Calculated properties

## RbKPdBr4 (space group Pmmm), at 6 GPa
DFT (LDA) results
softest optical mode frequency at q = 0 (negative if unstable): 73.57 1/cm

## BiGaO2S (space group P4mm)
rVV10 results
softest optical mode frequency at q = 0 (negative if unstable): 104.5 1/cm

## MnGa₂S₂O₂ (space group #5)
hybrid DFT (HSE06) results
remark: not the ground state
highest Gamma-point phonon wavenumber of the calculated cell: 627.0 1/cm
mixing energy relative to MnGa₂S₄ and MnGa₂O₄ in the I4̄ structure: 40.87 meV/atom

## LiBTiO4 (space group I-4)
DFT (PBEsol) results
total (electronic + ionic) dielectric constant: 8.0

## SrClI (space group #129)
DFT (LDA) results
formation energy: -2.46 eV/atom

## HfV2WN4 (space group Pmm2), on the lattice of HfNb2WN4
HSEsol results
average DOS within approximately ±0.2 eV of the Fermi level: 0.162 states/eV per atom

## HfAg₂In (space group #10)
hybrid DFT (HSE06) results
softest optical mode frequency at q = 0 (negative if unstable): 29.62 1/cm

## RbCl2F (space group P4/mmm), +0.5% uniaxial strain along [100]
vdW-DF-C09 results
softest optical mode frequency at q = 0 (negative if unstable): 56.36 1/cm

## orthorhombic WP₂, -2% biaxial strain in the (100) plane
mTASK results
average DOS within approximately ±0.2 eV of the Fermi level: 0.164 states/eV per atom

## Pt₃Cd (space group #221), +0.8% biaxial strain in the (001) plane
r2SCAN+SOC results
average DOS within approximately ±0.2 eV of the Fermi level: 0.881 states/eV per atom
mean Fermi velocity ⟨vF⟩: 3.890 10⁵ m/s
energy difference ΔE with respect to the unstrained lattice: 1.188 meV/atom
mean in-plane stress σ∥ (positive = tensile): 1.441 GPa

## K₂MgGeSe₄ (space group #121)
DFT (LDA) results
electron band mass: 0.44 m0

## KSe₈ (space group #139)
hybrid DFT (HSE06) results
average DOS within approximately ±0.2 eV of the Fermi level: 0.458 states/eV per atom

## K₂Zn₂STe₂ (space group #12)
DFT (PBEsol) results
mh* (harmonic average over directions): 0.437 m0
GH: 11.28 GPa
Hill-averaged Young's modulus: 29.05 GPa
highest Gamma-point phonon wavenumber of the calculated cell: 355.6 1/cm
Poisson's ratio (Hill): 0.288
speed of sound (longitudinal, polycrystalline): 3.052 km s⁻¹

## BaPt₂Cd₂ (space group #139), at 3 GPa
DFT (r2SCAN) results
unit-cell edge length a: 4.365 Å
unit-cell parameter c: 12.05 Å
crystallographic density Dx: 10.89 g cm⁻³
average nearest-neighbour interatomic distance: 2.818 Å
Cd-site bond length averaged over the 4 nearest neighbours: 2.775 Å

## Cs₂ThAu₂Te₄ (space group #12)
DFT (r2SCAN) results
electron band mass: 0.52 m0

## Rb2K2BeP2 (space group R-3m)
DFT (r2SCAN) results
mh* (harmonic average over directions): 1.946 m0
highest Gamma-point phonon wavenumber of the calculated cell: 871.9 1/cm

## Ti₃AlCo₄ (space group #229)
AM05 results
magnetic moment per atom: 0.25 μB/atom

## BaZnO₂ (space group #63), -1% biaxial strain in the (010) plane
DD-r2SCANH results
theoretical minimum direct band gap: 4.966 eV

## GdGa₃O₆ (space group #146), +1.2% uniaxial strain along [0001]
RS-DDH results
theoretical band gap Eg: 4.87 eV

## V₆WSi (space group #200)
LDA (VWN) results
average DOS within approximately ±0.2 eV of the Fermi level: 0.843 states/eV per atom

## BaAg₂HfSe₃S (space group #1)
AM05 results
formation energy: -1.00 eV/atom

## Ta₂NbSn₃Se₆ (space group #189)
hybrid DFT (HSE06) results
atomic volume: 23.4 Å³/atom

## NaSe (space group #71)
BLYP results
formation energy: -0.95 eV/atom
lab value: NaSe (P-62m): formation enthalpy = -1.01 eV/atom (298 K)

## ordered Zn₀.₂₅Hg₀.₇₅Se₀.₂₅Te₀.₇₅ (space group #160)
PET-OMat-S (machine-learned potential) results
bulk modulus B0: 36 GPa

## Ti₄MoCo₃ (space group #123)
PET-OMat-S (machine-learned potential) results
single-crystal elastic constant C44: 47.60 GPa
Poisson's ratio (Hill): 0.353
speed of sound (longitudinal, polycrystalline): 5.763 km s⁻¹
isotropic aggregate VS: 2.746 km s⁻¹
elastic Debye temperature θD: 382.9 K

## HfIrGe (space group #187)
optB88-vdW results
atomic volume: 16.9 Å³/atom

## Cd₂BeS₂Te (space group #119)
DFT (LDA) results
electron band mass: 0.14 m0

## Zr₂HfS₂Se₄ (space group #156)
r2SCAN+rVV10 results
softest optical mode frequency at q = 0 (negative if unstable): 19.59 1/cm

## Cu₂HgGeS₃Te (space group #8)
r2SCAN+D3(BJ) results
atomic volume: 21.5 Å³/atom

## Sc3In3GaN7 (space group R3m), +1% biaxial strain in the (0001) plane
DFT (r2SCAN) results
softest optical mode frequency at q = 0 (negative if unstable): 64.85 1/cm
mean clamped-ion dielectric constant: 8.867
orientationally averaged refractive index in the long-wavelength limit: 2.978

## Mg2CdO3 (space group Pmmm)
DFT (r2SCAN) results
remark: without LO-TO splitting
maximum zone-center phonon frequency (no LO-TO splitting): 612 1/cm

## Pb2TeSe6 (space group C2/m)
r2SCAN+rVV10 results
theoretical band gap Eg: 0.00 eV